According to DFT (r2SCAN), a complex of the oxygen self-interstitial and the oxygen self-interstitial (O$_{\mathrm{i}}$–O$_{\mathrm{i}}$) in α-Al$_2$O$_3$ (charge 0, C2 symmetry, local vibrational mode: the 3rd highest of 4 found about its light atoms, mostly of atoms other than the defect's O and O) (remark: its lab check passed, but had no case like this; the structure may be metastable in r2SCAN) has a harmonic frequency of 932 cm^-1 and a harmonic mode frequency ω (¹⁸O/¹⁸O defect instead of ¹⁶O/¹⁶O) of 931 cm^-1.
At the r2SCAN+rVV10 level, the band of the antisymmetric Si-O stretch of O bonded to two Si (one mode per cell) at the reacting site after the step O-H* + SiMe3Cl → O-SiMe2Cl* + CH4 on hydroxylated α-cristobalite SiO$_2$(101) (single silanols, 4.9 OH/nm²) (A$_{cell}$ = 1.6 nm²) (remark: such values missed their lab check in r2SCAN+rVV10; the product may have lower forms) shows a harmonic vibrational frequency of 1119 cm^-1 and a harmonic wavenumber with deuterium substituted for hydrogen of 1121 cm^-1.
At the DFT (r2SCAN) level, Ti on Hf's site next to interstitial H in HfSiO4 in I41/amd (charge +1, C1 symmetry, local vibrational mode: the 2nd highest of 4, a bend or wag of H across its bond to O) (remark: may lie within the host's longitudinal optical band) shows a harmonic frequency of 1166 cm^-1.
At the DFT (r2SCAN) level, Si on Hf's site next to a vacancy of Zr in HfZrO4 in Pc (polar orthorhombic phase, Hf and Zr in alternate (001) planes, charge -4, C1 symmetry, local vibrational mode: the 4th highest of 4, mostly of atoms other than the defect's Si) (remark: its lab check passed, but had no case like this; may lie within the host's longitudinal optical band) shows a harmonic frequency of 824 cm^-1 and a harmonic wavenumber for ²⁸Si → ³⁰Si isotopic substitution at the Si atom of the defect of 820 cm^-1.